HSE06 gives Y on Al's site next to interstitial N in wurtzite AlN (space group P63mc) (charge +2, spin 1/2, about C1 symmetry, nucleus: N with 4 Al at 1.86 to 1.89 Å, 2.69 Å from the atom with the most spin) an isotropic hyperfine parameter A_iso of ¹⁴N of 8.01 MHz, an axial part b of the ¹⁴N hyperfine interaction (A∥ = a_iso + 2b) of 2.73 MHz, a CQ(¹⁴N) of 0.33 MHz, an asymmetry parameter η of 0.88, a net unpaired spin inside the atomic Voronoi polyhedron of 0.049 electrons and a Ns↑ − Ns↓ in the atom's PAW sphere of 0.003 electrons.